DFT results

Compound	Space group	System	Theory	Remark	Result
Hg₃ZrS₂Cl₆	#14	-	DFT-PBEsol	-	theoretical widest band gap in the vicinity of the Fermi level 2.698 eV; theoretical gap between the highest occupied and lowest unoccupied levels 2.698 eV
ScInO₃	#146	hydrogen at the oxygen position (site 2 of 2), site fraction 1/24	HSE12s	doubtful: the cell isn't fully relaxed	theoretical widest band gap in the vicinity of the Fermi level 3.417 eV; theoretical gap between the highest occupied and lowest unoccupied levels 1.093 eV; net μ_spin per cell 1 μB; largest local spin magnetic moment μ_spin 0.176 μB
MgCdZn₂Te₄	#6	neutral antisite zinc on the cadmium sublattice, 32-atom supercell	DFT-r2SCAN	-	theoretical widest band gap in the vicinity of the Fermi level 1.585 eV; theoretical gap between the highest occupied and lowest unoccupied levels 1.585 eV
Al4GeSiO10	Amm2	neutral O vacancy (site 2 of 6), 48-atom cell	DFT-r2SCAN	-	theoretical widest band gap in the vicinity of the Fermi level 2.587 eV; theoretical gap between the highest occupied and lowest unoccupied levels 2.587 eV